HSEsol predicts that BaSr<sub>2</sub>Mg<sub>6</sub>N<sub>6</sub> (P-31m, #162) (remark: doubtful: it includes the strain energy of another functional's geometry) has a formation energy referenced to the P-3m1 phases of SrMg<sub>2</sub>N<sub>2</sub> and BaMg<sub>2</sub>N<sub>2</sub> of 10.87 meV/atom.